DFT results

Q: What does r2SCAN meta-GGA give for HfO$_2$ with the monoclinic P21/c structure, Be acceptors on 3.12% of the cation sublattice, O-site vacancies (1.56%) providing charge compensation (stress-free, one quasi-random Hf31BeO63 cell) (remark: not checked against measurements)?
A: The relative energy with respect to the ferroelectric Pca2_1 phase is -65.1 meV per formula unit.

Q: What does r2SCAN+rVV10 give for the reaction Mg (adatom) + Ga (top layer) → Mg (top layer) + Ga (adatom) (an adatom's exchange into the top layer) on clean GaP(110) surface (1.25 nm² cell) (remark: not checked against measurements)?
A: The activation barrier is 1.25 eV and the activation energy of the reverse reaction starting from an intermediate is 1.17 eV.